First-principles data

Hf₄CoIr₃Sb₄ (P4̄3m), uniaxial strain ∥ [111]: -3%; DFT (PBEsol); volume: 19.6 A^3/atom
HfTi₃CN (Amm2); DFT (PBE); volume: 13.6 A^3/atom
LiNaClBr (R3m), +3% biaxial strain parallel to (0001); PET-OMat-S (machine-learned potential); volume: 23.0 A^3/atom
ScBP₂ (C2/m); DFT (PBE); volume: 14.8 A^3/atom